Formula, Case, Method, Remark, ⁶⁷Zn quadrupole coupling constant (C_Q) [MHz], Electric field gradient asymmetry parameter
melt-quenched amorphous InGaZnO₄ (quench rate 3 K/ps), "Zn atom (neighbours O at 1.92, 1.93 and 2.12 Å; H at 1.63 Å; nearest metal Ga at 3.03 Å; 1.63 Å from the defect) at interstitial H (charge -1; as H on metal; nearest metals Zn at 1.6 Å, In at 1.8 Å, In at 3.4 Å, In at 3.4 Å and Zn at 3.4 Å)", r2SCAN, such values missed their lab check; a learned potential made the glass; usually not the lowest form at this charge; includes a lasting rearrangement of the glass, 23.7, 0.85